r2SCAN-L run on LiSe2 (Pa-3) finished: density of states N(E) averaged over approximately EF ± 0.4 eV = 0.915 states/eV per atom
PET-OMAD-S (machine-learned potential) run on La2Pd3CuIn4 (P-4m2) finished: E_form = -0.5 eV/atom
PBEsol run on In2Se (No. 12), at 4 GPa finished: density of states N(E) averaged over approximately EF ± 0.2 eV = 0.178 states/eV per atom, enthalpy difference with respect to the Pnnm structure = -76.31 meV per atom
r2SCAN+D3(BJ) run on monoclinic benzene (C6H6) (P21/c), at 1 GPa (remark: doubtful) finished: hole effective mass (harmonic mean over directions) = 2.161 m_0